DFT-PBE gives Co7Mo4Nb2 (R3m, No. 160) a net magnetic moment μ of 0.08 μB/atom.

DFT-PBEsol predicts that CrN2Ta (P-6, No. 174) has a net magnetic moment μ of 0.28 μB/atom.